Task: estimate the PBEsol result for a (010)-oriented surface of S₆Sc₅Y (space group C2/m) (16.5-Å-thick slab).
Answer: surface energy 1.12 J/m2

Q: What does r2SCAN give for a (112̄0)-oriented surface of In₅NP₄ (space group R3m) (8.1-Å-thick slab)?
A: The surface energy is 0.59 J/m2.

Task: estimate the r2SCAN result for a (112̄0)-oriented surface of CdK₄MgSn₂ (space group P6̄m2) (10.4-Å-thick slab).
Answer: surface energy 0.34 J/m2

Q: What does HSE06 give for a (110)-oriented surface of AlCl₆Fr₂Na (space group Fm3̄m) (7.3-Å-thick slab)?
A: The surface energy is 0.20 J/m2.

Task: estimate the r2SCAN result for a (100)-oriented surface of Ge₂Pd₂U (space group I4/mmm) (4.1-Å-thick slab) (remark: not the ground state; doubtful: it includes the strain energy of another functional's geometry).
Answer: surface energy 1.30 J/m2

Task: estimate the HSE06 result for a (101̄0)-oriented surface of AuIn₂La₃Mg₃ (space group P6̄2m) (13.3-Å-thick slab) (remark: doubtful: it includes the strain energy of another functional's geometry).
Answer: surface energy 1.07 J/m2

Task: estimate the HSE06 result for a (110)-oriented surface of NPV₃ (space group Cmcm) (5.9-Å-thick slab) (remark: doubtful: it includes the strain energy of another functional's geometry).
Answer: surface energy 2.22 J/m2

Q: What does PET-MAD-S 1.6 (machine-learned potential) give for a (001)-oriented surface of Br₂Po₂Th (space group C2/m) (13.5-Å-thick slab)?
A: The surface energy is 0.07 J/m2.

Task: estimate the PET-OMAD-S (machine-learned potential) result for a (100)-oriented surface of AuBaBi₂Pt (space group P2₁/m) (10.0-Å-thick slab).
Answer: surface energy 0.48 J/m2

Q: What does PET-OMat-S (machine-learned potential) give for a (100)-oriented surface of Mo₂NiRu (space group I4/mmm) (3.8-Å-thick slab)?
A: The surface energy is 2.61 J/m2.

Task: estimate the PBEsol result for a (010)-oriented surface of Se₃V₂ (space group P1̄) (13.2-Å-thick slab) (remark: not the ground state).
Answer: surface energy 0.65 J/m2

Task: estimate the r2SCAN+SOC result for a (001)-oriented surface of GeS₂Sc₃ (space group Immm) (5.6-Å-thick slab) (remark: doubtful: it includes the strain energy of another functional's geometry).
Answer: surface energy 1.22 J/m2

Q: What does LDA give for the (010) surface of LaY3S6 (space group P21/m) (7.9 Å film) (remark: doubtful: it includes the strain energy of another functional's geometry)?
A: The surface energy is 0.94 J/m2.

Task: estimate the sX-LDA result for a (100)-oriented surface of BeS₅Zn₄ (space group I4̄m2) (3.7-Å-thick slab) (remark: doubtful: it includes the strain energy of another functional's geometry).
Answer: surface energy 0.53 J/m2

Q: What does HISS give for a (110)-oriented surface of Mo₄Ta₅W (space group P4/mmm) (6.8-Å-thick slab) (remark: doubtful: it includes the strain energy of another functional's geometry)?
A: The surface energy is 3.32 J/m2.

Task: estimate the HSE06 result for a (110)-oriented surface of Au₂PdSn₄ (space group C2/m) (7.8-Å-thick slab) (remark: doubtful: it includes the strain energy of another functional's geometry).
Answer: surface energy 0.68 J/m2

Q: What does LDA give for the (100) surface of Rb2HgGeSe4 (space group I-4) (15.5 Å film) (remark: doubtful: it includes the strain energy of another functional's geometry)?
A: The surface energy is 0.24 J/m2.

Q: What does N12-SX give for the (11-20) surface of Cd3ZnS2Te2 (space group P3m1) (6.4 Å film) (remark: doubtful: it includes the strain energy of another functional's geometry)?
A: The surface energy is 0.23 J/m2.

Q: What does PBEsol give for a (110)-oriented surface of MoPd₂ (space group Cmcm) (8.3-Å-thick slab)?
A: The surface energy is 3.00 J/m2.

Q: What does r2SCAN give for the (10-10) surface of MnIr3Al2 (space group P-3m1) (11.0 Å film)?
A: The surface energy is 2.63 J/m2.

Q: What does PBEsol give for a (110)-oriented surface of Ga₂Ta₃Zr (space group Fmm2) (6.7-Å-thick slab)?
A: The surface energy is 2.40 J/m2.

Q: What does vdW-DF2 give for the (100) surface of Rb2NiCl5 (space group I4mm) (10.5 Å film) (remark: doubtful: it includes the strain energy of another functional's geometry)?
A: The surface energy is 0.22 J/m2.

Task: estimate the PET-OMat-S (machine-learned potential) result for a (112̄0)-oriented surface of AsBiHg (space group P3m1) (8.2-Å-thick slab).
Answer: surface energy 0.21 J/m2

Q: What does PET-OMat-S (machine-learned potential) give for a (112̄0)-oriented surface of Ni₃Pt₂Sn₄ (space group P3m1) (8.3-Å-thick slab)?
A: The surface energy is 1.00 J/m2.